{"formula": "O vacancy in the near-interface region of a SiO2/Si3N4 heterostructure", "case": "at a depth of 0.4 Å in amorphous SiO2 from interface 1, 2-fold coordinated by Si", "xc": "HISS", "remark": "one site in one model; a metastable level in HSE06; not converged with the cell's size; the same calculation in HSE06 missed its lab check", "Et − Ev (+2/+1), a-Si3N4 [eV]": 0.54}